First-principles data

compound & case & functional & remark & change in the potential step ΔV = V(vacuum above) − V(vacuum below) [mV] & switchable 2D sheet polarization (half the size of the change in dipole per area normal to the plane) [pC/m] \\
\hline
AbbA BccB-to-AbbA CaaC sliding path of the S-Ga-Ga-Se-Se-Ga-Ga-S (bottom to top) Ga₂SSe bilayer of GaSe-type layers & stacking written from the bottom layer up, anion sites capitalized & HSE06-D3(BJ) on r2SCAN+rVV10 geometries & not checked against measurements & 31.5 & 0.139 \\